First-principles data

At the r2SCAN level, the LaMoB4 (100) surface (Pbam) shows a surface energy of 2.18 J/m².

At the r2SCAN level, the FeCo2Si3 (010) surface (Pnma) shows a surface energy of 2.18 J/m².

At the BEEF-vdW against the same mixture relaxed again level, PdIn (Pm-3m) (compare: mixture) shows an energy in BEEF-vdW above the mixture of its competing phases of -8 meV per atom.

At the r²SCAN+D4 level, BiVO4 (P21/m) shows a formation energy of -2.14 eV per atom.

At the r2SCAN level, Cr4C3N (Pmm2) shows a density of 6.62 g/cm³, a cohesive energy of 5.31 eV/atom and a states at Fermi level of 0.276 per eV per atom.

At the r²SCAN+rVV10 level, Ba2SrLa5Ir2Ga10 (R-3m) shows a density of 6.38 g/cm³, an energy above competing phases of 44 meV/atom, a cohesive energy of 4.34 eV/atom and a states at Fermi level of 0.55 per eV per atom.

At the r2SCAN level, Hf4CdGaBi2N2 (P63/mmc) shows a volume of 19.6 Å³ per atom.

According to r²SCAN+rVV10, NaMo3Se3 (Pnma) has a formation energy of -0.72 eV per atom.

According to r2SCAN, Hf7O8N4 (P-1) has a bulk modulus of 217 GPa.

At the HSE06 level, Pr2AlO3N (I4mm) (remark: 4f levels left out) shows a calculated band gap of 1.94 eV.

At the r2SCAN level, ScNiAl2 (Cmcm) shows a net magnetic moment of 0.00 μB per atom.

At the r2SCAN level, PbCu5Pt2O12 (Pn-3) shows a bulk modulus of 199 GPa.

According to the study of doping limits (r²SCAN, against HSE06's band edges), Zn2SiO4 (Pbca) has a n-type doping limit below the conduction-band bottom of -0.31 eV and a p-type doping limit above the valence-band top of 1.19 eV.

According to r²SCAN+U, MgNi2O4 (Imma) has a largest atomic moment of 1.66 μB, a magnetisation of 0.00 T and a lead of parallel spins over the best other order of -115 meV per magnetic atom.

According to r²SCAN+rVV10, KSn2Sb2 (C2/m) has a formation energy of -0.26 eV per atom.

According to r2SCAN, LaAl3C3 (Pnma) has a density of 4.51 g/cm³, an energy above competing phases of 39 meV/atom and a cohesive energy of 5.63 eV/atom.